La3Pt2NiIn3 (space group P-62m, No. 189), (10-10) facet, thickness t = 19.7 Å
functional: GGA-PBEsol
surface energy per unit area: 1.24 J/m²